{"compound": "InO7ScSi2", "space_group": "C2, no. 5", "method": "PBE", "remark": "doubtful", "⟨d_NN⟩ (In site, 6-fold coordination) [Å]": 2.209}
{"compound": "InSSbTe2", "space_group": "Pm, no. 6", "method": "PBEsol", "⟨d_NN⟩ (In site, 6-fold coordination) [Å]": 2.913}
{"compound": "thortveitite-type In2O7Si2", "method": "PBE", "⟨d_NN⟩ (In site, 6-fold coordination) [Å]": 2.203}
{"compound": "BiInLi2S4", "space_group": "C2/m, no. 12", "method": "PBEsol", "⟨d_NN⟩ (In site, 6-fold coordination) [Å]": 2.653}